Formula, Symmetry, System, Functional, Remark, Conduction band minimum below the vacuum level [eV]
HgSe, Pmmn, "(100)-oriented surface, 8.7 Å film", LDA, -, 4.88
SrCdAsI, R-3m, "sheet, 2 layers", HSE12, -, 4.38
RbCl₂, I4/mmm, "(100)-oriented surface, 6.7 Å film", LDA, -, 3.61
Mg2ZnO3, Cmmm, "(010) surface, 19.1 Å film", HSE06, -, 2.01
NiWO₄, P2/c, "(110)-oriented surface, 7.1 Å film", PBEsol, not the ground state, 6.79
Be₃ZnO₄, I4̄2m, "(100)-oriented surface, 4.0 Å film", HSE06, "doubtful: the cells may differ in a second way, such as a distortion that only some of them made, so their differences needn't come from the stated change", 5.19
Zr₂TiS₆, C2/m, "2D form, 1 layer", rVV10, -, 5.71
BaSn₂Te₃, P1̄, "(010)-oriented surface, 7.0 Å film", r²SCAN, -, 4.58